r2SCAN+rVV10 run on native copper oxide modeled as Cu2O(100) with 5.6 bridging OH nm⁻², reaction O-H* + WCl5 → O-WCl4* + HCl, surface cell area 1.43 nm² finished: Bader charge on the reacting O atom in the transition state = -1.16 e, Bader charge on the reacting H atom in the transition state = 0.45 e, Bader charge on the reacting W atom in the transition state = 2.18 e, Bader charge on the reacting Cl atom in the transition state = -0.47 e